Calculated properties

La₂NiPtGa₄Al₈ in I4/mmm by GGA-PBEsol -> bulk modulus K 99 GPa
W₂CrMn in Fm3̄m by SOGGA11 -> bulk modulus K 257 GPa
Ca₆Al₂O in Fm3̄m by SevenNet-l3i5 (machine-learned potential) -> bulk modulus K 32 GPa
InGa₅PSb₅ in P3m1 by r²SCAN -> bulk modulus K 54 GPa
Si₃TeO₈ in C2 by MACE-MPA-0 (machine-learned potential) -> bulk modulus K 23 GPa
Mn₂CoMg in F4̄3m by MACE-MPA-0 (machine-learned potential) (remark: not the ground state) -> bulk modulus K 106 GPa
LiAgTlAlS₄ in I4̄ by PET-OMat-S (machine-learned potential) -> bulk modulus K 44 GPa
Ba2Y2O5 in C2/m by MACE-MPA-0 (machine-learned potential) -> bulk modulus K 97 GPa
MoMnRuZn in F4̄3m by MACE-MPA-0 (machine-learned potential) -> bulk modulus K 196 GPa
TiMo2Al2 in P4/mbm by PET-OMat-S (machine-learned potential) -> bulk modulus K 161 GPa
MgRuAgIn in P4̄2m by MACE-MPA-0 (machine-learned potential) -> bulk modulus K 102 GPa
Mg₇Pb in P6̄m2 by r²SCAN -> bulk modulus K 41 GPa